MgGa2Si(BO3)4 (R-3) by HSE06 -> calculated band gap 5.88 eV